formula  system  method  remark  electric quadrupole coupling constant C_Q of the O-17 nucleus [MHz]
amorphous 4:1:1 indium-gallium-zinc oxide  O atom (bonded to 3 In and 1 Zn; 2.82 Å from the defect) at an O vacancy holding one H (charge -1; as H on metal; the missing O was bonded to 3 In and 1 Ga; nearest metals In at 2.2 Å, In at 2.2 Å, Ga at 2.6 Å, In at 2.9 Å and In at 3.0 Å)  HSE06 on r2SCAN geometries  such values missed their lab check; a learned potential made the glass; metals trap two of the electrons, and in HSE06 such forms are almost never as stable as charge +1; includes a lasting rearrangement of the glass  -2.76
InGaZnO$_{4}$ with an amorphous structure  O atom (bonded to 1 In and 2 Ga; 2.78 Å from the defect) at an O vacancy (charge 0; the missing O was bonded to 1 Ga and 3 Zn; nearest metals Ga at 1.5 Å, Zn at 1.5 Å, Zn at 2.6 Å, Zn at 2.7 Å and Ga at 3.6 Å)  HSE06 on r2SCAN geometries  such values missed their lab check; a learned potential made the glass  5.61